DFT results

the RPA on formation and cohesion (on r2SCAN's orbitals) predicts that Ti3ZnN (space group Cmcm) (remark: from hcp Ti) has a formation energy in the random phase approximation of -0.89 eV per atom.
r²SCAN predicts that the (015) surface of orthorhombic Sc3Mn4Ge4 (space group Immm) has a surface formation energy of 1.46 J/m^2.
r²SCAN predicts that tetragonal Zn2GaPN4 (space group I-4) has a density ρ of 5.63 g/cm3, an energy above the convex hull of competing phases of 12 meV atom⁻¹ and an energy of cohesion of 4.14 eV per atom.
r²SCAN gives the (10-13) surface of hexagonal Ni2Si3 (space group P63/mmc) (nonmagnetic calculation) an E_vac − EF of 4.51 eV.
G0W0 with the Wannier-Mott model (from r2SCAN) gives tetragonal Zn2SiS4 (space group I-42m) (remark: with the binding by the Wannier-Mott model) an energy of the lowest-lying direct excitonic state at the G₀W₀+BSE level of 4.75 eV.
GGA-PBEsol gives orthorhombic Sr2Pt4In3 (space group Cmce) a bulk modulus B of 104 GPa.
r2SCAN+rVV10 predicts that orthorhombic Ba11Bi10 (space group Immm) has an E_form of -1.14 eV per atom.
r2SCAN+rVV10 gives the (0001) surface of TbOBr (space group R-3m) (remark: 4f levels left out) an EA (semi-local DFT) of 4.91 eV and a semilocal ionisation potential IP = E_vac − EV of 7.59 eV.
RPBE predicts that monoclinic Ta2NiP (space group P21/m) has a DFT-RPBE ΔΔE_ads(H − N) of 1.069 eV.
optB86b-vdW predicts that SiAsS (space group P-1) has a net magnetic moment μ of 0.00 μB/atom.
r²SCAN predicts that FeB-type LaSi (space group Pnma) has a bulk modulus B of 70 GPa.
DFT-LDA gives Hf4N5 (space group I4/m) a net magnetic moment μ of 0.00 μB/atom.